r2SCAN-D4//ωB97X-D3(BJ) gives the gas-phase dissociation InMe2(NEt2) → InMe(NEt2) + CH3 (remark: not checked against measurements) a 0 K bond dissociation energy of 2.40 eV. transition-state theory on r2SCAN+rVV10 (no better than guessing on published processes) predicts that the initial uptake of (ethylcyclopentadienyl)(pyrrolyl)ruthenium with no inhibitor on bare Ru(0001) vs. methylated a-SiO2 as a SiOCH model (2.8 nm⁻² Si-CH3, 1.4 nm⁻² OH) (gas-phase precursor at a pressure of 10 Pa) (remark: this method missed its lab check on sticking probabilities; first steps on ideal surfaces, not a film's selectivity; one patch of a glass that a learned potential made; the slab may have a lower form; this approach missed its lab check on selectivity; uptake on Ru(0001) may be too high) has a log10 of the Ru(0001)/SiOCH uptake rate ratio at 150 °C of 13.9, a log10 of the Ru(0001)/SiOCH uptake rate ratio at 250 °C of 11.4 and a log10 of the Ru(0001)/SiOCH uptake rate ratio at 350 °C of 9.7. r2SCAN+rVV10 with HSE06 band edges gives the C interstitial (C_{i}) in alpha-germanium selenide in No. 62 (under the most favourable growth conditions for the dopant, Δμ_C = 0 eV relative to the elemental phase) (remark: a lower state may be missing; an unsure finite-size correction; not checked against measurements) a defect formation energy of the +4 charge state for E_F at the valence band edge of 4.00 eV. CCSD(T)//PBE0-D3(BJ) gives the gas-phase reaction PdCp2 → PdCp + Cp (remark: not checked against measurements; a ground state's spin is unsure; a structure keeps a stray imaginary mode) a bond dissociation energy at 298 K (as an enthalpy) of 265.0 kJ/mol. transition-state theory on optB88-vdW//r2SCAN+rVV10 gives the reaction Ru(C5H5)* + H2 → RuH* + CpH on hydroxylated monoclinic ZrO2(-111), with 4.5 bridging OH per nm², carrying the product of O-H* + RuCp2 → O-Ru(C5H5)* + CpH (at a gas pressure of 10 Pa, in a 1.33 nm² simulation cell) (remark: not checked against measurements; a lower path may exist; the precursor's own reaction is doubtful; the product can fall back, so it assumes a further step that takes 1 s; with estimated vibrations) a common logarithm of the net per-site reaction rate in s⁻¹ at 150 °C, competition from other reactions ignored of -23.1, a common logarithm of the net per-site reaction rate in s⁻¹ at 250 °C, competition from other reactions ignored of -18.2, a common logarithm of the net per-site reaction rate in s⁻¹ at 350 °C, competition from other reactions ignored of -14.9 and a common logarithm of the net per-site reaction rate in s⁻¹ at 450 °C, competition from other reactions ignored of -13.9. DFT (r2SCAN) predicts that an O atom (bonded to 2 In, 1 Ga and 1 Zn; 3.82 Å from the defect) at interstitial H (charge -1; as a hydroxyl; nearest metals Zn at 2.1 Å, Zn at 2.3 Å, Ga at 2.3 Å, In at 2.7 Å and In at 3.0 Å) in amorphous In-Ga-Zn oxide (In:Ga:Zn = 2:1:1) (remark: such values missed their lab check; a learned potential made the glass; it may ionize in a larger cell; metals trap two of the electrons, and in HSE06 such forms are almost never as stable as charge +1) has a C_Q(¹⁷O) of 3.22 MHz and an asymmetry parameter η of the electric field gradient tensor of 0.13. r2SCAN+rVV10 gives the reaction Cl* → Cl(g) (desorption of a radical) at a surface Al atom on 2×2-reconstructed AlN(0001) with N adatoms and H termination outside the reaction site (periodic surface cell, 1.00 nm²) a length of the Al-Cl bond before it breaks of 2.20 Å. r2SCAN+rVV10 gives a short-circuited Pd(001)/KNbO3(001)/Pd(001) capacitor with a tetragonal P4mm film (17 cation planes thick, ending in KO, fcc Pd strained to fit the film, abrupt single-domain model, planes counted from the interface that the polarization points away from) (remark: not checked against measurements) an out-of-plane polar cation–anion displacement in cation layer 7 of 0.07 Å, an out-of-plane polar cation–anion displacement in cation layer 8 of 0.12 Å, an out-of-plane polar cation–anion displacement in cation layer 9 of 0.07 Å, an out-of-plane polar cation–anion displacement in cation layer 10 of 0.12 Å, an out-of-plane polar cation–anion displacement in cation layer 11 of 0.07 Å and an out-of-plane polar cation–anion displacement in cation layer 12 of 0.12 Å. DFT-PBEsol predicts that Sb_2 on clean α-Al2O3(0001) (minimum-energy configuration found, non-reacted with the surface) (remark: the same calculation in r2SCAN+rVV10 missed its lab check; the flat form isn't level) has an E_b/n relative to isolated adatoms (positive = attractive) of 1.18 eV, an energy to remove one atom from the cluster as an isolated adatom of 2.37 eV and an average energy per atom needed to remove all atoms of the cluster from the surface to vacuum as free atoms of 2.35 eV. ωB97M-V//ωB97X-D3(BJ) gives YH⁺ formation from gaseous YH2⁺ by neutral loss of H (remark: not checked against measurements) a ΔE of dissociation at 0 K of 2.78 eV. BEEF-vdW on rescaled rev-vdW-DF2 geometries gives Ag in place of one Ni atom 0.7 Å below the Ni-terminated δ-Ni2Si(100) surface (axes b < a < c, Ag relaxes off the site) (remark: the same calculation in rev-vdW-DF2 missed its lab check on pure metals) a segregation energy relative to the equivalent site 3.8 Å below the surface (negative if this site is favored) of -1.37 eV. r2SCAN-D4//ωB97X-D3(BJ) gives the gas-phase dissociative ionization e⁻ + ZrCl3(OPh) → ZrCl2(OPh) + Cl⁺ + 2 e⁻ (remark: not checked against measurements) a thermochemical threshold at 0 K of 18.04 eV. DFT (r2SCAN) predicts that a Si dangling bond (backed by two O and one Si) with added Cl near the interface of SiO2 on Si(110) (1.4 Å from interface 1 on the amorphous SiO2 side) (remark: one site in one model; the site was built around H, so may be tight; a lower structure may be missing; not checked against measurements) has a ΔE_pass (molecular Cl2 reference, E_F at Si midgap, negative if exothermic) of -2.91 eV and a ΔE_pass (from HCl, 1/2 H2 released, E_F at Si midgap, negative if exothermic) of -1.95 eV. ωB97X-D3(BJ) predicts that gaseous Ru(OSiH2OSiH2OSiH2CH2CH3)Cp(CO)2 has an electric dipole magnitude of 4.55 D. r2SCAN with semicore states predicts that an O atom (bonded to 1 In, 1 Ga and 1 Zn at 1.83 to 2.08 Å) in a-InGaZnO4 at a low density of 4.75 g/cm³ (melt-quench model no. 1, without defects) (remark: such values missed their lab check; a learned potential made the glass) has a C_Q(¹⁷O) of 4.41 MHz. HSE06 ΔSCF on r2SCAN geometries gives an O atom (neighbours Ga at 1.92 Å (which has 5 O), Ga at 1.94 Å (5 O), Zn at 2.03 Å (4 O), In at 2.43 Å (6 O)) in amorphous In-Ga-Zn oxide (In:Ga:Zn = 2:3:1) (defect-free, quenched sample 1) (remark: not checked against measurements; a learned potential made the glass) a core-electron binding energy shift ΔCEBE of O 1s from the O mean in the defect-free film of 0.00 eV. HSE06 ΔSCF on r2SCAN+rVV10 geometries gives an O atom (bonded to 2 Si of the surface) of reacted N2O (split into N2 (with no bond to the surface) and O (on Si)) on silicon (100) surface in the 2×1 reconstruction with one chlorine atom bonded to each dimer atom (areal coverage of 0.85 per square nanometer) (remark: not checked against measurements; other products may be lower) an O 1s CLS vs. N-bonded O in gas-phase N2O of -4.65 eV. hybrid DFT (HSE06) gives a near-interface C dangling bond (top-layer C_Si, three C–C back bonds) in model 4 of polar-face 4H-SiC/SiO2 (0.9 Å into the 4H-SiC from interface 1, the Si face, (0001), of 4H-SiC against SiO2, total charge -1, reaction: C-H + H in a bond of the channel → bare C + H2) (remark: one path at one site in one model; the bonds that change differ from those named; this method missed its lab check) an energy barrier from the initial state to the transition state of 1.78 eV, a reverse barrier of 0.45 eV and an E_FS − E_IS of 1.33 eV. DFT (r2SCAN) gives a freestanding [111]-oriented nanowire, 0.94 nm in diameter, of molybdenum in No. 229 (12 atoms per unit cell) (remark: magnetic here, unlike the bulk, perhaps spuriously; functionals differ widely on its moments; another spin state competes) a density of states at the Fermi level of 0.964 states/(eV atom). DFT-PBEsol predicts that interstitially dissolved oxygen at the asymmetric 86° boundary between (8 -9 1 5) and (4 -3 -1 -15) facing planes in hcp ruthenium (MLFF-screened site, rank 11 out of 143 counting from the most stable, areal solute concentration 0.97 atoms/nm²) (remark: not checked against measurements) has a segregation energy vs. lowest-energy bulk site in Ru (E_seg < 0: bound) of -1.93 eV. DFT (LDA) gives polar orthorhombic (Pca21) HfO2 with Al on 12.5% of the cation sites and compensating vacancies on 3.12% of the O sites, with the dopants filling adjacent cation planes in turn, normal to the polar phase's b axis (stress-free, Hf28Al4O62 cell) (remark: not checked against measurements) a K_VRH of 213 GPa and an arithmetic mean of the Voigt and Reuss shear moduli of 106 GPa. r2SCAN+rVV10//rev-vdW-DF2 predicts that HCN adsorbed on the Si-terminated HfSi(210) surface (b < c < a) (remark: the same calculation in rev-vdW-DF2 missed its lab check) has an adsorption energy E_ads (negative = bound) of -1.94 eV and a formation energy referenced to gas-phase CH4, NH3 and H2 of 1.64 eV. ωB97M-V/C-PCM//B3LYP-D4 gives the Si–N bond-breaking reaction between H2PO4⁻ and a cluster mimicking silicon nitride (Si(NH2)2(OH)-NHSiH3) under aqueous conditions (explicit solvation by 3 further H2O, 1 mol dm⁻³ etchant, by an associative mechanism) (remark: this method missed its lab check; the vibrations don't confirm a saddle) a relative Gibbs energy of TS3 (Si-N scission, 25 °C, separated reactants = 0) of 12.8 kJ/mol. DFT (LDA) gives wurtzite Al0.75Sc0.25N with Si on 6.25% of the cation sites and compensating vacancies on 2.08% of the cation sites ((0001) film at -1% biaxial strain, one quasi-random Al32Sc12Si3N48 cell, single domain) (remark: the same calculation in r2SCAN+rVV10 missed its lab check) a piezoelectric charge constant d33,f of a clamped film, perpendicular to the film plane of 8.73 pm/V.